Relaxed structures from a DFT study of Ta on Si's site at the threading edge (a-type) dislocation in SiC (P63mc)

They can include metastable forms and reference structures, such as a clean host or a free molecule. Learned potentials proposed many of the starting structures, and made any amorphous part.

The defect in the dipole's cell (C240Si239Ta, net moment 1 μB), relaxed in r2SCAN:
480
Lattice="13.9724 -16.1839 0.0157 16.7774 16.1839 -0.0009 0 0 10.0766" pbc="T T T"
Si 19.754 -5.736 0.012
Si 3.008 -3.273 0.006
Si 8.904 -3.332 0.009
Si 11.852 -3.201 0.007
Si 24.573 -3.05 0.013
Si 9.946 -0.524 0.006
Si 26.503 -0.407 0.018
Si 19.155 -0.282 0.049
Si 23.357 -0.296 0.042
Si 4.05 2.109 0.011
Si 7.648 2.099 0.022
Si 22.581 2.526 0.013
Si 21.195 5.194 0.013
Si 16.811 13.043 0.001
Si 13.745 13.078 -0.001
Si 4.806 -0.775 0.077
Si 7.112 -0.803 0.111
C 5.958 -3.476 1.85
C 18.842 -0.157 1.847
C 14.847 -13.967 1.9
C 10.431 -11.253 1.892
C 13.498 -11.278 1.899
C 16.631 -11.312 1.908
C 8.999 -8.599 1.885
C 12.039 -8.609 1.893
C 15.117 -8.592 1.9
C 18.236 -8.562 1.906
C 21.332 -8.533 1.909
C 7.485 -6.012 1.877
C 10.504 -5.966 1.887
C 13.529 -5.909 1.895
C 16.615 -5.852 1.898
C 19.76 -5.714 1.912
C 22.889 -5.73 1.908
C 8.907 -3.366 1.884
C 3.023 -3.268 1.888
C 11.85 -3.227 1.896
C 14.881 -3.172 1.897
C 18.004 -3.068 1.901
C 24.615 -3.074 1.908
C 21.362 -2.864 1.905
C 7.295 -0.761 1.936
C 4.676 -0.684 1.926
C 1.837 -0.496 1.876
C 10.03 -0.545 1.885
C 12.961 -0.458 1.888
C 15.956 -0.399 1.893
C 26.542 -0.415 1.906
C 29.595 -0.447 1.9
C 23.479 -0.312 1.92
C 4.109 2.097 1.897
C 7.505 2.059 1.903
C 10.772 2.215 1.891
C 28.518 2.248 1.895
C 13.871 2.297 1.878
C 25.5 2.307 1.887
C 16.824 2.401 1.85
C 19.728 2.54 1.864
C 22.591 2.467 1.868
C 5.821 4.818 1.893
C 8.977 4.891 1.9
C 12.1 4.977 1.889
C 15.155 5.037 1.877
C 24.193 5.019 1.88
C 18.155 5.105 1.867
C 21.193 5.131 1.873
C 22.726 7.644 1.878
C 10.466 7.682 1.892
C 13.561 7.7 1.885
C 16.611 7.716 1.88
C 19.653 7.686 1.88
C 21.201 10.212 1.875
C 18.178 10.327 1.883
C 12.054 10.39 1.888
C 15.137 10.376 1.885
C 16.818 13.028 1.887
C 13.764 13.061 1.889
Si 18.347 1.51 2.435
Si 13.213 -14.862 2.529
Si 11.922 -12.164 2.527
Si 15.02 -12.185 2.525
Si 10.501 -9.495 2.526
Si 13.566 -9.498 2.527
Si 16.673 -9.493 2.526
Si 19.791 -9.504 2.526
Si 9.001 -6.863 2.524
Si 5.949 -6.823 2.522
Si 12.029 -6.842 2.525
Si 15.093 -6.792 2.526
Si 18.216 -6.708 2.528
Si 21.325 -6.665 2.53
Si 4.45 -4.253 2.515
Si 7.455 -4.297 2.516
Si 10.42 -4.216 2.522
Si 13.408 -4.124 2.524
Si 16.502 -4.048 2.525
Si 26.134 -4.004 2.535
Si 22.949 -3.885 2.543
Si 19.72 -3.823 2.54
Si 5.976 -1.775 2.511
Si 8.726 -1.622 2.521
Si 3.191 -1.507 2.534
Si 11.565 -1.442 2.52
Si 14.543 -1.385 2.517
Si 17.618 -1.296 2.522
Si 24.914 -1.301 2.543
Si 28.006 -1.348 2.533
Si 5.715 0.974 2.471
Si 9.281 1.177 2.504
Si 2.372 1.253 2.506
Si 12.43 1.318 2.51
Si 15.456 1.383 2.507
Si 23.944 1.449 2.532
Si 26.93 1.354 2.53
Si 21.132 1.527 2.511
Si 4.212 3.915 2.501
Si 7.421 3.897 2.5
Si 10.59 4.021 2.508
Si 13.678 4.089 2.509
Si 25.653 4.071 2.524
Si 16.695 4.159 2.498
Si 22.655 4.198 2.522
Si 19.691 4.279 2.483
Si 8.927 6.73 2.515
Si 12.031 6.783 2.515
Si 15.098 6.811 2.513
Si 18.129 6.839 2.518
Si 21.186 6.842 2.525
Si 24.234 6.755 2.522
Si 19.666 9.411 2.521
Si 10.473 9.509 2.517
Si 13.584 9.486 2.516
Si 16.639 9.471 2.518
Si 15.256 12.147 2.519
Si 18.268 12.077 2.521
Si 17.065 14.803 2.517
Si 21.759 -1.021 2.62
C 5.957 -1.863 4.328
C 18.214 1.407 4.303
C 21.202 1.615 4.317
C 19.672 4.401 4.331
C 13.26 -14.867 4.428
C 11.943 -12.173 4.422
C 15.038 -12.189 4.425
C 10.509 -9.504 4.417
C 13.574 -9.505 4.422
C 16.678 -9.496 4.429
C 19.793 -9.519 4.435
C 9.004 -6.872 4.407
C 12.028 -6.854 4.417
C 5.949 -6.823 4.402
C 15.088 -6.8 4.426
C 18.216 -6.718 4.435
C 21.327 -6.683 4.437
C 4.443 -4.279 4.388
C 7.457 -4.325 4.392
C 10.416 -4.241 4.405
C 13.387 -4.139 4.419
C 16.482 -4.059 4.429
C 26.156 -4.01 4.436
C 19.724 -3.836 4.445
C 8.753 -1.698 4.401
C 3.233 -1.528 4.408
C 11.526 -1.469 4.414
C 14.504 -1.406 4.412
C 28.05 -1.358 4.428
C 17.584 -1.339 4.41
C 24.943 -1.302 4.433
C 21.8 -1.19 4.442
C 5.658 1.055 4.416
C 9.257 1.176 4.421
C 2.409 1.257 4.417
C 12.378 1.305 4.415
C 26.973 1.345 4.424
C 15.395 1.367 4.411
C 23.976 1.429 4.423
C 4.215 3.923 4.411
C 7.412 3.869 4.414
C 10.578 4.008 4.413
C 13.66 4.073 4.41
C 16.682 4.145 4.399
C 25.668 4.059 4.418
C 22.679 4.223 4.401
C 8.922 6.712 4.418
C 12.029 6.768 4.415
C 15.094 6.8 4.408
C 24.242 6.761 4.408
C 18.112 6.853 4.403
C 21.192 6.86 4.404
C 19.663 9.406 4.399
C 10.481 9.487 4.422
C 13.592 9.478 4.414
C 16.642 9.47 4.406
C 15.28 12.14 4.411
C 18.285 12.068 4.401
C 17.113 14.788 4.413
C 22.968 -3.934 4.452
Si 14.877 -13.973 5.048
Si 10.444 -11.264 5.047
Si 13.511 -11.286 5.045
Si 16.636 -11.317 5.041
Si 9.005 -8.603 5.045
Si 12.042 -8.618 5.045
Si 15.118 -8.6 5.044
Si 18.236 -8.574 5.045
Si 21.332 -8.546 5.047
Si 7.484 -6.027 5.043
Si 10.499 -5.982 5.044
Si 13.519 -5.921 5.044
Si 16.606 -5.862 5.046
Si 19.761 -5.733 5.044
Si 5.954 -3.52 5.046
Si 8.897 -3.42 5.049
Si 3.047 -3.282 5.035
Si 11.822 -3.245 5.042
Si 14.849 -3.185 5.042
Si 17.992 -3.093 5.049
Si 4.79 -0.701 5.002
Si 12.9 -0.474 5.045
Si 15.903 -0.404 5.037
Si 23.446 -0.328 5.037
Si 18.891 -0.211 5.028
Si 7.495 2.017 5.038
Si 4.108 2.111 5.023
Si 10.745 2.208 5.036
Si 13.828 2.283 5.038
Si 16.786 2.383 5.042
Ta 19.702 2.507 5.041
Si 22.614 2.486 5.044
Si 5.82 4.806 5.03
Si 8.967 4.867 5.026
Si 12.089 4.964 5.031
Si 15.141 5.026 5.032
Si 24.212 5.026 5.044
Si 18.135 5.123 5.034
Si 21.204 5.141 5.03
Si 22.731 7.648 5.043
Si 10.468 7.665 5.032
Si 13.561 7.692 5.034
Si 16.604 7.722 5.037
Si 19.651 7.687 5.039
Si 21.199 10.201 5.04
Si 18.186 10.324 5.036
Si 12.065 10.384 5.037
Si 15.148 10.374 5.037
Si 16.849 13.022 5.037
Si 13.795 13.058 5.036
Si 22.905 -5.756 5.05
Si 24.635 -3.075 5.053
Si 21.411 -2.909 5.056
Si 7.267 -1.02 5.097
Si 9.961 -0.562 5.063
Si 1.912 -0.504 5.057
Si 29.651 -0.454 5.055
Si 26.583 -0.423 5.05
Si 28.55 2.237 5.05
Si 25.524 2.289 5.055
C 14.866 -13.969 6.943
C 13.505 -11.273 6.935
C 16.629 -11.309 6.936
C 10.441 -11.249 6.933
C 9.008 -8.58 6.925
C 12.041 -8.599 6.932
C 15.116 -8.59 6.938
C 18.236 -8.577 6.944
C 21.334 -8.546 6.946
C 7.487 -5.998 6.917
C 10.496 -5.948 6.926
C 13.522 -5.901 6.934
C 16.613 -5.854 6.943
C 19.753 -5.742 6.947
C 5.954 -3.499 6.907
C 8.871 -3.35 6.914
C 3.04 -3.28 6.905
C 11.816 -3.22 6.926
C 14.861 -3.169 6.933
C 18.003 -3.08 6.944
C 5.132 -0.784 6.876
C 6.772 -0.808 6.889
C 2.036 -0.51 6.939
C 9.806 -0.549 6.94
C 12.871 -0.467 6.93
C 29.679 -0.452 6.943
C 15.913 -0.415 6.919
C 26.6 -0.421 6.94
C 18.947 -0.314 6.891
C 23.552 -0.337 6.921
C 4.108 2.114 6.926
C 7.585 2.09 6.935
C 10.794 2.229 6.932
C 28.543 2.245 6.938
C 13.874 2.292 6.926
C 25.523 2.3 6.938
C 16.877 2.36 6.92
C 22.632 2.545 6.906
C 5.831 4.798 6.932
C 8.994 4.902 6.922
C 12.109 4.986 6.924
C 15.166 5.032 6.918
C 18.162 5.113 6.915
C 24.211 5.054 6.922
C 21.185 5.165 6.904
C 10.469 7.684 6.929
C 13.567 7.705 6.925
C 16.613 7.727 6.919
C 19.649 7.708 6.913
C 22.728 7.672 6.917
C 21.198 10.222 6.913
C 18.182 10.337 6.916
C 12.054 10.398 6.931
C 15.145 10.386 6.924
C 16.847 13.032 6.92
C 13.778 13.066 6.926
C 22.881 -5.734 6.953
C 24.598 -3.064 6.952
C 21.312 -2.877 6.963
C 19.759 2.561 7.071
Si 4.579 -2.493 7.546
Si 13.357 -13.051 7.569
Si 16.522 -13.111 7.57
Si 11.992 -10.371 7.566
Si 15.083 -10.392 7.566
Si 18.229 -10.431 7.567
Si 8.968 -10.315 7.568
Si 7.493 -7.712 7.565
Si 10.524 -7.704 7.566
Si 13.568 -7.693 7.565
Si 16.662 -7.674 7.566
Si 19.777 -7.609 7.567
Si 22.876 -7.583 7.571
Si 5.958 -5.183 7.564
Si 8.965 -5.096 7.568
Si 11.969 -5.006 7.563
Si 15.024 -4.969 7.563
Si 18.135 -4.893 7.565
Si 24.487 -4.862 7.57
Si 21.313 -4.769 7.573
Si 7.342 -2.546 7.569
Si 10.247 -2.33 7.564
Si 13.258 -2.259 7.56
Si 16.333 -2.205 7.559
Si 26.253 -2.192 7.57
Si 19.519 -2.084 7.555
Si 23.073 -2.08 7.575
Si 3.756 0.34 7.567
Si 8.088 0.338 7.585
Si 0.56 0.444 7.561
Si 11.233 0.452 7.567
Si 14.295 0.511 7.561
Si 25.158 0.533 7.57
Si 28.208 0.477 7.572
Si 17.303 0.588 7.556
Si 22.341 0.843 7.561
Si 20.132 0.855 7.604
Si 5.839 2.928 7.569
Si 9.124 3.094 7.556
Si 12.276 3.194 7.557
Si 27.076 3.171 7.571
Si 15.316 3.257 7.554
Si 24.137 3.323 7.566
Si 18.241 3.393 7.596
Si 21.222 3.484 7.602
Si 7.388 5.777 7.553
Si 10.519 5.865 7.553
Si 13.613 5.92 7.553
Si 16.641 5.977 7.555
Si 19.664 5.993 7.56
Si 22.722 5.958 7.562
Si 21.191 8.511 7.56
Si 12.019 8.6 7.554
Si 15.096 8.615 7.556
Si 18.143 8.594 7.557
Si 19.728 11.159 7.556
Si 13.633 11.288 7.555
Si 16.703 11.264 7.556
Si 18.423 13.901 7.556
Si 15.379 13.959 7.555
C 8.956 -10.31 9.449
C 7.495 -7.697 9.444
C 5.962 -5.152 9.435
C 8.981 -5.078 9.45
C 4.522 -2.479 9.429
C 7.4 -2.504 9.435
C 3.567 0.368 9.435
C 8.286 0.377 9.442
C 11.343 0.476 9.449
C 17.441 0.607 9.434
C 15.356 3.275 9.433
C 24.102 3.324 9.436
C 13.626 5.931 9.447
C 16.652 5.982 9.438
C 19.666 6.007 9.438
C 22.725 5.975 9.436
C 21.196 8.522 9.441
C 15.095 8.622 9.448
C 18.14 8.6 9.444
C 19.715 11.164 9.446
C 16.687 11.272 9.449
C 18.374 13.912 9.447
C 14.435 -15.726 9.46
C 16.493 -13.102 9.473
C 13.321 -13.04 9.464
C 11.978 -10.362 9.459
C 15.072 -10.384 9.467
C 18.229 -10.431 9.473
C 10.525 -7.696 9.453
C 13.569 -7.681 9.462
C 16.665 -7.667 9.467
C 19.776 -7.598 9.474
C 22.876 -7.577 9.475
C 11.985 -4.989 9.458
C 15.041 -4.954 9.462
C 18.145 -4.879 9.468
C 24.475 -4.856 9.471
C 21.311 -4.767 9.48
C 10.298 -2.305 9.453
C 13.308 -2.24 9.457
C 16.381 -2.186 9.461
C 26.208 -2.185 9.471
C 19.567 -2.068 9.476
C 23.025 -2.081 9.48
C 14.389 0.53 9.451
C 25.036 0.55 9.467
C 28.128 0.488 9.464
C 22.05 0.849 9.454
C 20.423 0.864 9.479
C 5.844 2.887 9.466
C 9.157 3.111 9.464
C 12.316 3.211 9.453
C 27.039 3.184 9.456
C 18.284 3.394 9.451
C 21.212 3.524 9.453
C 7.389 5.779 9.46
C 10.53 5.876 9.457
C 12.018 8.608 9.453
C 13.616 11.295 9.452
C 15.333 13.967 9.45
Si 14.816 -13.963 10.087
Si 13.485 -11.267 10.086
Si 16.613 -11.303 10.087
Si 10.422 -11.24 10.085
Si 9 -8.574 10.083
Si 12.036 -8.592 10.084
Si 15.113 -8.582 10.084
Si 18.235 -8.57 10.085
Si 21.333 -8.536 10.087
Si 7.487 -5.977 10.082
Si 10.505 -5.94 10.083
Si 13.533 -5.889 10.082
Si 16.623 -5.841 10.081
Si 22.88 -5.727 10.087
Si 5.954 -3.436 10.065
Si 14.896 -3.15 10.081
Si 18.032 -3.058 10.08
Si 21.316 -2.895 10.086
Si 1.905 -0.498 10.069
Si 12.96 -0.448 10.08
Si 16.019 -0.391 10.08
Si 29.596 -0.443 10.09
Si 10.847 2.243 10.077
Si 13.928 2.307 10.069
Si 25.469 2.312 10.084
Si 28.493 2.253 10.086
Si 16.916 2.377 10.058
Si 19.815 2.555 10.074
Si 5.83 4.798 10.07
Si 9.009 4.916 10.076
Si 12.127 4.999 10.073
Si 15.182 5.047 10.068
Si 24.191 5.05 10.082
Si 18.179 5.125 10.076
Si 10.474 7.695 10.072
Si 13.569 7.716 10.072
Si 16.617 7.731 10.074
Si 19.654 7.72 10.079
Si 22.731 7.68 10.08
Si 21.202 10.242 10.079
Si 18.172 10.341 10.078
Si 12.044 10.409 10.072
Si 15.134 10.393 10.075

The defect in the dipole's cell (C240Si239Ta, net moment 1 μB), relaxed in r2SCAN:
480
Lattice="13.9724 -16.1839 0.0157 16.7774 16.1839 -0.0009 0 0 10.0766" pbc="T T T"
Si 7.488 -5.981 0.006
Si 3.016 -3.265 0.008
Si 8.907 -3.337 0.009
Si 11.855 -3.203 0.008
Si 24.569 -3.043 0.013
Si 9.949 -0.53 0.008
Si 16.023 -0.386 0.009
Si 26.5 -0.396 0.015
Si 23.349 -0.291 0.03
Si 4.048 2.116 0.009
Si 7.642 2.097 0.021
Si 21.19 5.178 0.013
Si 13.531 7.692 0.028
Si 16.652 7.708 0.033
Si 19.666 7.715 0.007
Si 22.732 7.674 0.006
Si 21.209 10.243 0.005
Si 18.183 10.348 0.005
Si 15.138 10.436 0.029
Si 13.743 13.097 -0.001
Si 16.82 13.062 0.003
Si 4.815 -0.768 0.077
Si 7.12 -0.806 0.113
Si 19.155 -0.25 0.075
C 14.845 -13.961 1.899
C 10.426 -11.253 1.89
C 13.495 -11.272 1.897
C 16.627 -11.305 1.907
C 8.995 -8.601 1.885
C 12.037 -8.607 1.892
C 15.116 -8.584 1.9
C 18.233 -8.556 1.906
C 21.327 -8.534 1.908
C 7.484 -6.015 1.877
C 10.504 -5.97 1.887
C 13.531 -5.906 1.895
C 16.619 -5.839 1.899
C 19.762 -5.711 1.911
C 22.894 -5.739 1.907
C 5.962 -3.472 1.851
C 8.911 -3.375 1.884
C 3.029 -3.262 1.889
C 11.853 -3.23 1.896
C 14.885 -3.167 1.897
C 24.619 -3.076 1.907
C 18.016 -3.047 1.904
C 21.377 -2.889 1.898
C 7.31 -0.769 1.934
C 4.685 -0.676 1.927
C 10.035 -0.552 1.886
C 1.845 -0.488 1.875
C 12.964 -0.459 1.89
C 15.962 -0.393 1.894
C 26.547 -0.41 1.901
C 29.6 -0.44 1.897
C 23.488 -0.313 1.899
C 18.901 -0.121 1.891
C 4.101 2.105 1.896
C 7.493 2.055 1.903
C 10.764 2.207 1.892
C 13.871 2.296 1.882
C 25.494 2.307 1.882
C 28.516 2.253 1.892
C 16.837 2.404 1.862
C 22.575 2.457 1.874
C 19.737 2.557 1.854
C 5.815 4.821 1.893
C 8.969 4.886 1.899
C 12.093 4.967 1.888
C 15.152 5.036 1.882
C 24.185 5.015 1.881
C 18.159 5.098 1.876
C 21.182 5.122 1.882
C 22.725 7.641 1.88
C 10.458 7.675 1.89
C 13.55 7.692 1.904
C 16.62 7.711 1.901
C 19.657 7.687 1.881
C 21.204 10.214 1.877
C 18.183 10.331 1.885
C 12.055 10.388 1.887
C 15.141 10.389 1.903
C 16.827 13.038 1.886
C 13.767 13.069 1.886
Si 13.211 -14.853 2.527
Si 11.918 -12.159 2.525
Si 15.017 -12.177 2.523
Si 10.499 -9.495 2.525
Si 13.565 -9.492 2.526
Si 16.67 -9.485 2.526
Si 19.784 -9.501 2.525
Si 9.001 -6.868 2.524
Si 5.951 -6.828 2.524
Si 12.032 -6.841 2.525
Si 15.097 -6.781 2.525
Si 18.217 -6.698 2.527
Si 21.322 -6.664 2.53
Si 4.456 -4.25 2.517
Si 7.458 -4.3 2.516
Si 10.426 -4.221 2.522
Si 13.415 -4.121 2.524
Si 16.513 -4.027 2.526
Si 26.134 -4 2.533
Si 22.951 -3.893 2.546
Si 19.727 -3.814 2.539
Si 5.986 -1.769 2.512
Si 8.735 -1.633 2.52
Si 3.199 -1.497 2.535
Si 11.571 -1.445 2.52
Si 14.554 -1.378 2.517
Si 17.652 -1.254 2.521
Si 24.919 -1.298 2.54
Si 28.01 -1.335 2.531
Si 5.697 0.991 2.473
Si 9.273 1.164 2.504
Si 2.37 1.264 2.505
Si 12.432 1.312 2.512
Si 15.469 1.384 2.511
Si 23.933 1.445 2.527
Si 26.924 1.36 2.528
Si 18.382 1.545 2.492
Si 4.205 3.923 2.501
Si 7.41 3.895 2.499
Si 10.58 4.009 2.508
Si 13.675 4.081 2.512
Si 25.645 4.069 2.522
Si 16.697 4.154 2.51
Si 22.648 4.187 2.53
Si 19.688 4.256 2.525
Si 8.915 6.725 2.514
Si 24.231 6.748 2.523
Si 12.011 6.766 2.512
Si 15.098 6.8 2.515
Si 18.145 6.825 2.52
Si 21.189 6.83 2.526
Si 19.673 9.41 2.523
Si 10.468 9.503 2.516
Si 13.579 9.489 2.515
Si 16.649 9.475 2.518
Si 18.276 12.085 2.522
Si 15.262 12.171 2.516
Si 17.072 14.817 2.516
Si 21.824 -1.092 2.63
Si 21.101 1.585 2.609
C 5.963 -1.86 4.329
C 13.259 -14.86 4.426
C 11.941 -12.168 4.42
C 15.035 -12.182 4.423
C 10.507 -9.504 4.416
C 13.574 -9.498 4.421
C 16.676 -9.489 4.428
C 19.787 -9.517 4.433
C 9.003 -6.878 4.407
C 12.031 -6.853 4.416
C 5.946 -6.835 4.404
C 15.093 -6.788 4.425
C 18.218 -6.708 4.434
C 21.326 -6.684 4.437
C 4.447 -4.279 4.389
C 7.457 -4.331 4.392
C 10.421 -4.246 4.405
C 13.393 -4.135 4.419
C 16.496 -4.034 4.43
C 26.166 -4.015 4.435
C 19.735 -3.82 4.443
C 8.762 -1.711 4.4
C 3.241 -1.52 4.409
C 11.531 -1.471 4.415
C 14.51 -1.399 4.414
C 17.606 -1.276 4.411
C 21.952 -1.263 4.399
C 24.983 -1.306 4.428
C 28.065 -1.349 4.425
C 5.647 1.064 4.416
C 9.249 1.166 4.421
C 2.407 1.266 4.416
C 12.377 1.304 4.417
C 15.404 1.374 4.413
C 23.97 1.418 4.411
C 26.972 1.35 4.421
C 18.301 1.585 4.392
C 21.09 1.636 4.402
C 4.209 3.93 4.41
C 7.404 3.867 4.414
C 10.567 3.998 4.412
C 13.655 4.071 4.413
C 25.662 4.057 4.416
C 16.669 4.159 4.409
C 22.663 4.196 4.407
C 19.657 4.283 4.4
C 8.913 6.707 4.417
C 24.236 6.749 4.408
C 12.009 6.751 4.403
C 15.09 6.8 4.411
C 18.132 6.832 4.397
C 21.183 6.832 4.402
C 19.666 9.402 4.402
C 10.487 9.475 4.421
C 13.595 9.477 4.416
C 16.65 9.471 4.407
C 18.291 12.073 4.403
C 15.288 12.162 4.4
C 17.123 14.8 4.411
C 22.984 -3.963 4.453
Si 14.874 -13.965 5.047
Si 10.436 -11.265 5.045
Si 13.507 -11.28 5.044
Si 16.632 -11.308 5.04
Si 8.999 -8.611 5.044
Si 12.04 -8.617 5.044
Si 15.117 -8.59 5.043
Si 18.232 -8.564 5.044
Si 21.322 -8.544 5.045
Si 7.483 -6.035 5.043
Si 10.5 -5.987 5.044
Si 13.522 -5.916 5.044
Si 16.612 -5.842 5.045
Si 22.907 -5.767 5.05
Si 19.762 -5.718 5.043
Si 5.959 -3.52 5.046
Si 8.903 -3.431 5.049
Si 3.056 -3.274 5.035
Si 11.827 -3.247 5.042
Si 14.857 -3.175 5.042
Si 24.639 -3.075 5.047
Si 18.005 -3.045 5.047
Si 4.8 -0.692 5.002
Si 12.907 -0.476 5.045
Si 15.911 -0.394 5.04
Si 26.594 -0.417 5.045
Si 23.48 -0.344 5.025
Si 18.858 -0.065 5.03
Si 7.486 2.012 5.038
Si 4.102 2.119 5.022
Si 10.741 2.196 5.036
Si 28.545 2.244 5.047
Si 13.836 2.273 5.039
Si 25.507 2.285 5.047
Si 16.798 2.396 5.048
Si 22.568 2.43 5.03
Si 19.72 2.547 5.032
Si 5.813 4.81 5.03
Si 8.958 4.861 5.025
Si 12.079 4.945 5.029
Si 15.14 5.019 5.035
Si 24.192 5.007 5.043
Si 18.149 5.093 5.038
Si 21.179 5.102 5.033
Si 22.724 7.629 5.042
Si 10.454 7.656 5.028
Si 13.536 7.675 4.99
Si 16.625 7.704 4.994
Si 19.662 7.677 5.037
Si 21.205 10.2 5.041
Si 18.198 10.328 5.036
Si 12.061 10.385 5.033
Si 15.156 10.399 4.992
Si 16.861 13.039 5.034
Si 13.796 13.072 5.03
Si 21.438 -2.909 5.053
Si 7.282 -1.034 5.1
Si 9.966 -0.571 5.062
Si 1.921 -0.493 5.056
Si 29.658 -0.444 5.052
C 14.865 -13.961 6.941
C 13.502 -11.268 6.934
C 16.625 -11.303 6.936
C 10.437 -11.248 6.931
C 9.007 -8.583 6.924
C 12.04 -8.598 6.931
C 15.115 -8.583 6.937
C 18.23 -8.57 6.943
C 21.321 -8.545 6.945
C 7.487 -6.002 6.917
C 10.497 -5.951 6.925
C 13.523 -5.898 6.934
C 16.615 -5.843 6.942
C 19.753 -5.734 6.945
C 5.958 -3.498 6.907
C 8.874 -3.356 6.914
C 3.048 -3.272 6.906
C 11.818 -3.223 6.926
C 14.863 -3.164 6.933
C 18.006 -3.064 6.944
C 24.601 -3.062 6.947
C 5.139 -0.78 6.876
C 6.777 -0.809 6.888
C 9.805 -0.557 6.939
C 2.045 -0.496 6.939
C 12.869 -0.469 6.931
C 15.909 -0.411 6.924
C 26.602 -0.409 6.936
C 29.682 -0.44 6.94
C 18.938 -0.3 6.882
C 23.557 -0.338 6.914
C 4.106 2.12 6.926
C 7.578 2.088 6.935
C 10.783 2.217 6.932
C 13.867 2.289 6.93
C 25.516 2.303 6.933
C 28.54 2.252 6.936
C 16.859 2.365 6.93
C 22.626 2.539 6.898
C 19.739 2.578 6.901
C 5.825 4.8 6.931
C 8.983 4.897 6.921
C 12.087 4.958 6.924
C 15.157 5.029 6.927
C 18.166 5.105 6.918
C 24.205 5.05 6.922
C 21.184 5.167 6.903
C 13.447 7.631 6.88
C 10.439 7.677 6.927
C 16.702 7.678 6.884
C 19.667 7.706 6.915
C 22.731 7.666 6.917
C 21.203 10.223 6.914
C 18.191 10.345 6.92
C 12.054 10.397 6.932
C 15.166 10.518 6.881
C 13.774 13.093 6.922
C 16.864 13.064 6.919
C 22.879 -5.738 6.953
C 21.318 -2.872 6.961
Si 4.589 -2.487 7.547
Si 22.329 0.839 7.544
Si 20.117 0.892 7.546
Si 16.519 -13.104 7.569
Si 13.353 -13.044 7.567
Si 11.986 -10.369 7.565
Si 15.079 -10.385 7.564
Si 18.223 -10.424 7.566
Si 8.961 -10.319 7.566
Si 7.494 -7.717 7.564
Si 10.522 -7.707 7.565
Si 13.566 -7.689 7.564
Si 16.659 -7.663 7.565
Si 19.769 -7.601 7.565
Si 22.854 -7.582 7.571
Si 5.965 -5.182 7.565
Si 8.966 -5.101 7.568
Si 11.97 -5.007 7.563
Si 15.025 -4.962 7.563
Si 18.136 -4.876 7.563
Si 24.477 -4.855 7.569
Si 21.31 -4.76 7.57
Si 7.349 -2.549 7.57
Si 10.25 -2.337 7.564
Si 13.26 -2.26 7.561
Si 16.335 -2.196 7.56
Si 26.243 -2.171 7.567
Si 19.517 -2.054 7.552
Si 23.071 -2.074 7.57
Si 3.763 0.349 7.566
Si 8.091 0.335 7.586
Si 11.232 0.442 7.568
Si 0.564 0.455 7.56
Si 14.296 0.506 7.564
Si 25.152 0.54 7.565
Si 28.206 0.487 7.569
Si 17.302 0.593 7.56
Si 5.834 2.931 7.568
Si 9.116 3.087 7.556
Si 12.266 3.17 7.559
Si 15.316 3.242 7.564
Si 27.066 3.173 7.566
Si 24.12 3.317 7.563
Si 18.257 3.372 7.565
Si 21.194 3.468 7.554
Si 7.378 5.778 7.552
Si 10.503 5.853 7.554
Si 13.585 5.866 7.559
Si 16.656 5.931 7.567
Si 22.717 5.949 7.563
Si 19.668 5.984 7.563
Si 21.207 8.51 7.562
Si 11.963 8.598 7.557
Ta 15.072 8.623 7.56
Si 18.19 8.602 7.565
Si 19.744 11.169 7.559
Si 13.609 11.334 7.558
Si 16.74 11.315 7.559
Si 18.44 13.923 7.556
Si 15.384 13.979 7.554
C 8.949 -10.312 9.448
C 7.493 -7.699 9.444
C 5.965 -5.151 9.436
C 8.982 -5.082 9.449
C 4.529 -2.474 9.43
C 7.405 -2.506 9.434
C 3.573 0.373 9.435
C 8.288 0.376 9.441
C 11.342 0.471 9.448
C 17.439 0.611 9.439
C 22.039 0.846 9.437
C 20.407 0.884 9.434
C 15.356 3.273 9.443
C 24.089 3.32 9.437
C 18.293 3.385 9.429
C 21.199 3.52 9.421
C 16.655 5.975 9.449
C 19.664 6.008 9.441
C 22.718 5.971 9.44
C 21.199 8.524 9.442
C 19.72 11.17 9.447
C 18.382 13.922 9.447
C 15.337 13.975 9.449
C 14.44 -15.72 9.459
C 16.491 -13.096 9.472
C 13.319 -13.035 9.462
C 11.974 -10.36 9.457
C 15.07 -10.378 9.466
C 18.225 -10.426 9.473
C 10.522 -7.698 9.453
C 13.567 -7.678 9.461
C 16.664 -7.659 9.467
C 19.772 -7.594 9.473
C 22.869 -7.578 9.474
C 11.984 -4.99 9.458
C 15.041 -4.949 9.461
C 18.148 -4.867 9.467
C 24.474 -4.854 9.47
C 21.312 -4.766 9.477
C 10.3 -2.309 9.453
C 13.309 -2.24 9.458
C 16.383 -2.181 9.463
C 26.207 -2.179 9.467
C 23.027 -2.082 9.475
C 19.572 -2.049 9.481
C 14.386 0.53 9.453
C 28.13 0.493 9.461
C 25.035 0.553 9.46
C 5.839 2.89 9.466
C 9.151 3.108 9.464
C 12.311 3.203 9.454
C 27.033 3.186 9.452
C 7.384 5.78 9.459
C 10.524 5.872 9.457
C 13.618 5.924 9.452
C 12.01 8.605 9.455
C 18.145 8.602 9.45
C 13.616 11.302 9.453
C 16.694 11.284 9.453
C 15.095 8.622 9.568
Si 14.814 -13.955 10.086
Si 13.481 -11.261 10.084
Si 16.609 -11.296 10.086
Si 10.416 -11.239 10.083
Si 8.997 -8.578 10.083
Si 12.035 -8.591 10.083
Si 15.111 -8.575 10.083
Si 18.23 -8.563 10.084
Si 21.324 -8.535 10.087
Si 10.506 -5.944 10.083
Si 13.534 -5.885 10.082
Si 16.625 -5.83 10.081
Si 19.753 -5.729 10.088
Si 22.874 -5.726 10.087
Si 5.96 -3.434 10.066
Si 14.901 -3.145 10.082
Si 18.041 -3.04 10.083
Si 21.314 -2.891 10.082
Si 1.912 -0.487 10.069
Si 12.962 -0.45 10.082
Si 29.599 -0.43 10.088
Si 10.842 2.234 10.079
Si 13.93 2.301 10.075
Si 25.459 2.314 10.081
Si 28.488 2.26 10.084
Si 16.929 2.373 10.066
Si 22.561 2.519 10.084
Si 19.818 2.555 10.076
Si 5.824 4.801 10.07
Si 8.999 4.912 10.076
Si 12.115 4.984 10.075
Si 15.181 5.034 10.077
Si 24.184 5.044 10.082
Si 18.192 5.104 10.081
Si 10.456 7.688 10.074
Si 12.035 10.413 10.074
